According to HSE06 hybrid DFT, the Sb_S defect in triclinic ordered GeSe0.75S0.25 [P-1, #2] (ordered phase of the alloy) has a distance from the Sb atom to its nearest neighbour, Ge (charge 0) of 2.70 Å, a displacement of the Sb atom from the lattice site (charge 0) of 0.21 Å, a distance from the Sb atom to its nearest neighbour, Ge (charge -1) of 2.69 Å and a displacement of the Sb atom from the lattice site (charge -1) of 0.23 Å.